Computed values

| formula | system | theory | remark | (-1/0) charge transition level above the VBM [eV] | (-1/0) charge transition level below the CBM [eV] | (-2/-1) charge transition level above the VBM [eV] | (-2/-1) charge transition level below the CBM [eV] |
|---|---|---|---|---|---|---|---|
| zinc telluride | Re_Zn center | DFT-HSE06 | spin-orbit coupling matters here, and is left out; less sure for a partly filled d or f shell; a charge may not be stable | 1.98 | 0.34 | 2.01 | 0.31 |